Simulation summary

ZrPtZn intermetallic [Cmcm] was studied in r2SCAN, where its mean Bader basin volume (Zr) equals 13.6 Å³, its mean Bader basin volume (Pt) equals 24.3 Å³ and its mean Bader basin volume (Zn) equals 14.3 Å³.
Mg3GaAl [Immm] was studied in r2SCAN, where its mean Bader basin volume (Mg) equals 9.8 Å³, its mean Bader basin volume (Ga) equals 39.9 Å³ and its mean Bader basin volume (Al) equals 31.8 Å³.
rhombohedral molybdenum(IV) sulfide was studied in r2SCAN+rVV10, where its mean Bader basin volume (Mo) equals 12.4 Å³ and its mean Bader basin volume (S) equals 20.9 Å³.
Within r2SCAN, calcium silver iridium oxide (Ca2Ag2IrO6) [C2/m] is found to have a mean Bader basin volume (Ag) of 25.6 Å³, a mean Bader basin volume (Ca) of 12.0 Å³, a mean Bader basin volume (Ir) of 10.7 Å³ and a mean Bader basin volume (O) of 14.9 Å³.
magnesium scandium tantalum nitride (Mg2ScTa3N6) [C2/m] was studied in r2SCAN, where its mean Bader basin volume (Mg) equals 4.5 Å³, its mean Bader basin volume (Sc) equals 8.6 Å³, its mean Bader basin volume (Ta) equals 10.6 Å³ and its mean Bader basin volume (N) equals 12.8 Å³.
Tb3Tl5 [Cmcm] was studied in r2SCAN, where its mean Bader basin volume (Tb) equals 19.9 Å³ and its mean Bader basin volume (Tl) equals 30.7 Å³.
Hg3Te2S [Cmc21] was studied in r2SCAN+rVV10, where its mean Bader basin volume (Hg) equals 28.2 Å³, its mean Bader basin volume (Te) equals 38.6 Å³ and its mean Bader basin volume (S) equals 26.6 Å³.
Within r2SCAN+rVV10, lanthanum hafnium selenide (LaHf4Se8) [R-3m] is found to have a mean Bader basin volume (La) of 22.0 Å³, a mean Bader basin volume (Hf) of 13.7 Å³ and a mean Bader basin volume (Se) of 32.7 Å³.